Computed values

crystal & space group & functional & result \\
\hline
Rb$_{2}$MgV$_{3}$F$_{12}$ & No. 12 & r2SCAN+U & V$_{zz}$ at the Rb nucleus 0.75 ×10²¹ V/m²; asymmetry parameter η of the Rb EFG tensor 0.22; magnitude of e²qQ/h at the Rb site 2.43 MHz; highest nuclear quadrupole resonance frequency of rubidium 1.22 MHz; V$_{zz}$ at the Mg nucleus 0.59 ×10²¹ V/m²; asymmetry parameter η of the Mg EFG tensor 0.59 \\
Sr2ScAlS5 & Cmc2_1 & r²SCAN & V$_{zz}$ at the Sc nucleus 1.08 ×10²¹ V/m²; asymmetry parameter η of the Sc EFG tensor 0.50; magnitude of e²qQ/h at the Sc site 5.76 MHz; highest nuclear quadrupole resonance frequency of scandium 1.20 MHz; V$_{zz}$ at the Al nucleus -1.56 ×10²¹ V/m²; asymmetry parameter η of the Al EFG tensor 0.81 \\
Ba$_{4}$RhAsI$_{2}$ & No. 10 & r2SCAN+rVV10 & V$_{zz}$ at the Rh nucleus -1.47 ×10²¹ V/m²; asymmetry parameter η of the Rh EFG tensor 0.24; V$_{zz}$ at the As nucleus 4.21 ×10²¹ V/m²; asymmetry parameter η of the As EFG tensor 0.02; magnitude of e²qQ/h at the As site 31.6 MHz; highest nuclear quadrupole resonance frequency of arsenic 15.8 MHz \\
TbZnSn & No. 194 & r²SCAN & V$_{zz}$ at the Zn nucleus 1.37 ×10²¹ V/m²; asymmetry parameter η of the Zn EFG tensor 0.00; magnitude of e²qQ/h at the Zn site 4.03 MHz; highest nuclear quadrupole resonance frequency of zinc 1.21 MHz; V$_{zz}$ at the Sn nucleus -4.38 ×10²¹ V/m²; asymmetry parameter η of the Sn EFG tensor 0.00 \\
Ba$_{5}$In$_{2}$Sn & No. 140 & r²SCAN & V$_{zz}$ at the In nucleus -6.95 ×10²¹ V/m²; asymmetry parameter η of the In EFG tensor 0.16; magnitude of e²qQ/h at the In site 130 MHz; highest nuclear quadrupole resonance frequency of indium 21.6 MHz; V$_{zz}$ at the Sn nucleus 2.29 ×10²¹ V/m²; asymmetry parameter η of the Sn EFG tensor 0.00 \\
Pd3Al2 & P63/mmc & r²SCAN & V$_{zz}$ at the Pd nucleus -9.59 ×10²¹ V/m²; asymmetry parameter η of the Pd EFG tensor 0.66; magnitude of e²qQ/h at the Pd site 153 MHz; highest nuclear quadrupole resonance frequency of palladium 42.8 MHz \\
Tl$_{2}$TcF$_{6}$ & No. 164 & r²SCAN & V$_{zz}$ at the Tl nucleus 0.49 ×10²¹ V/m²; asymmetry parameter η of the Tl EFG tensor 0.01; V$_{zz}$ at the Tc nucleus 1.73 ×10²¹ V/m²; asymmetry parameter η of the Tc EFG tensor 0.00; magnitude of e²qQ/h at the Tc site 5.41 MHz; highest nuclear quadrupole resonance frequency of technetium 0.902 MHz \\
ordered Nb$_{3}$In$_{0.5}$Al$_{0.5}$ & No. 200 & r²SCAN & V$_{zz}$ at the Nb nucleus 12.5 ×10²¹ V/m²; asymmetry parameter η of the Nb EFG tensor 0.32; magnitude of e²qQ/h at the Nb site 96.8 MHz; highest nuclear quadrupole resonance frequency of niobium 16.0 MHz; V$_{zz}$ at the In nucleus 0.00 ×10²¹ V/m²; V$_{zz}$ at the Al nucleus 0.00 ×10²¹ V/m² \\
CoCrTe4 & P2/m & r2SCAN+rVV10 & V$_{zz}$ at the Co nucleus 1.33 ×10²¹ V/m²; asymmetry parameter η of the Co EFG tensor 0.29; magnitude of e²qQ/h at the Co site 13.5 MHz; highest nuclear quadrupole resonance frequency of cobalt 2.88 MHz; V$_{zz}$ at the Cr nucleus -0.36 ×10²¹ V/m²; asymmetry parameter η of the Cr EFG tensor 0.01 \\
Ti$_{4}$Nb$_{3}$Sn & No. 123 & r²SCAN & V$_{zz}$ at the Ti nucleus -1.31 ×10²¹ V/m²; asymmetry parameter η of the Ti EFG tensor 0.83; magnitude of e²qQ/h at the Ti site 7.80 MHz; highest nuclear quadrupole resonance frequency of titanium 1.55 MHz; V$_{zz}$ at the Sn nucleus 0.88 ×10²¹ V/m²; asymmetry parameter η of the Sn EFG tensor 0.00 \\
Ba2InGe & P21/m & r²SCAN & V$_{zz}$ at the In nucleus -6.21 ×10²¹ V/m²; asymmetry parameter η of the In EFG tensor 0.10; magnitude of e²qQ/h at the In site 116 MHz; highest nuclear quadrupole resonance frequency of indium 19.3 MHz; V$_{zz}$ at the Ge nucleus -5.67 ×10²¹ V/m²; asymmetry parameter η of the Ge EFG tensor 0.44 \\
Cs$_{4}$Au$_{3}$As & No. 25 & r²SCAN & V$_{zz}$ at the As nucleus -18.1 ×10²¹ V/m²; asymmetry parameter η of the As EFG tensor 0.41; magnitude of e²qQ/h at the As site 136 MHz; highest nuclear quadrupole resonance frequency of arsenic 70.1 MHz \\
Y$_{2}$Ir$_{3}$CuGa$_{4}$ & No. 115 & r²SCAN & V$_{zz}$ at the Y nucleus 5.87 ×10²¹ V/m²; asymmetry parameter η of the Y EFG tensor 0.10; V$_{zz}$ at the Cu nucleus 3.00 ×10²¹ V/m²; asymmetry parameter η of the Cu EFG tensor 0.00; magnitude of e²qQ/h at the Cu site 16.0 MHz; highest nuclear quadrupole resonance frequency of copper 7.99 MHz \\
MgSiF$_{6}$·6H$_{2}$O & No. 14 & r2SCAN+rVV10 & V$_{zz}$ at the Mg nucleus 0.17 ×10²¹ V/m²; asymmetry parameter η of the Mg EFG tensor 0.56; magnitude of e²qQ/h at the Mg site 0.819 MHz; highest nuclear quadrupole resonance frequency of magnesium 0.233 MHz; V$_{zz}$ at the Si nucleus 0.124 ×10²¹ V/m²; asymmetry parameter η of the Si EFG tensor 0.56 \\
Co$_{2}$Rh$_{9}$Ir & No. 123 & r²SCAN & V$_{zz}$ at the Co nucleus 4.50 ×10²¹ V/m²; asymmetry parameter η of the Co EFG tensor 0.00; magnitude of e²qQ/h at the Co site 45.7 MHz; highest nuclear quadrupole resonance frequency of cobalt 9.79 MHz \\
BaAg$_{2}$In$_{2}$ & No. 15 & r²SCAN & V$_{zz}$ at the Ba nucleus 5.87 ×10²¹ V/m²; asymmetry parameter η of the Ba EFG tensor 0.47; magnitude of e²qQ/h at the Ba site 33.5 MHz; highest nuclear quadrupole resonance frequency of barium 17.4 MHz; V$_{zz}$ at the Ag nucleus 9.43 ×10²¹ V/m²; asymmetry parameter η of the Ag EFG tensor 0.16 \\
TaP2 & C2/m & r²SCAN & V$_{zz}$ at the Ta nucleus -12.9 ×10²¹ V/m²; asymmetry parameter η of the Ta EFG tensor 0.84; magnitude of e²qQ/h at the Ta site 989 MHz; highest nuclear quadrupole resonance frequency of tantalum 196 MHz \\
Mg2Pd6Te & P-62m & r²SCAN & V$_{zz}$ at the Mg nucleus 1.31 ×10²¹ V/m²; asymmetry parameter η of the Mg EFG tensor 0.00; magnitude of e²qQ/h at the Mg site 6.32 MHz; highest nuclear quadrupole resonance frequency of magnesium 1.90 MHz; V$_{zz}$ at the Te nucleus 8.72 ×10²¹ V/m²; asymmetry parameter η of the Te EFG tensor 0.00 \\
LiPbRu$_{2}$O$_{8}$ & No. 12 & r²SCAN & V$_{zz}$ at the Ru nucleus 2.09 ×10²¹ V/m²; asymmetry parameter η of the Ru EFG tensor 0.16; magnitude of e²qQ/h at the Ru site 23.3 MHz; highest nuclear quadrupole resonance frequency of ruthenium 6.95 MHz \\
NiAgAl$_{2}$ & No. 123 & r²SCAN & V$_{zz}$ at the Ni nucleus 1.24 ×10²¹ V/m²; asymmetry parameter η of the Ni EFG tensor 0.00; magnitude of e²qQ/h at the Ni site 4.87 MHz; highest nuclear quadrupole resonance frequency of nickel 2.44 MHz; V$_{zz}$ at the Ag nucleus 2.11 ×10²¹ V/m²; asymmetry parameter η of the Ag EFG tensor 0.00 \\
Ta$_{3}$Al$_{2}$N & No. 213 & r²SCAN & V$_{zz}$ at the Ta nucleus 24.6 ×10²¹ V/m²; asymmetry parameter η of the Ta EFG tensor 0.34; magnitude of e²qQ/h at the Ta site 1885 MHz; highest nuclear quadrupole resonance frequency of tantalum 399 MHz; V$_{zz}$ at the Al nucleus -1.00 ×10²¹ V/m²; asymmetry parameter η of the Al EFG tensor 0.00 \\
Ti$_{8}$GaSb$_{2}$ & No. 12 & r²SCAN & V$_{zz}$ at the Ga nucleus -1.64 ×10²¹ V/m²; asymmetry parameter η of the Ga EFG tensor 0.87; magnitude of e²qQ/h at the Ga site 6.77 MHz; highest nuclear quadrupole resonance frequency of gallium 3.79 MHz; V$_{zz}$ at the Sb nucleus 6.10 ×10²¹ V/m²; asymmetry parameter η of the Sb EFG tensor 0.24 \\
C$_{10}$H$_{12}$CoN$_{2}$O$_{8}$P$_{2}$ & No. 2 & r2SCAN+rVV10 & V$_{zz}$ at the Co nucleus -9.60 ×10²¹ V/m²; asymmetry parameter η of the Co EFG tensor 0.82; magnitude of e²qQ/h at the Co site 97.5 MHz; highest nuclear quadrupole resonance frequency of cobalt 19.4 MHz \\
Sr2Pd2Bi & Immm & r2SCAN+rVV10 & V$_{zz}$ at the Sr nucleus 4.59 ×10²¹ V/m²; asymmetry parameter η of the Sr EFG tensor 0.45; magnitude of e²qQ/h at the Sr site 33.9 MHz; highest nuclear quadrupole resonance frequency of strontium 5.55 MHz; V$_{zz}$ at the Pd nucleus 13.4 ×10²¹ V/m²; asymmetry parameter η of the Pd EFG tensor 0.32 \\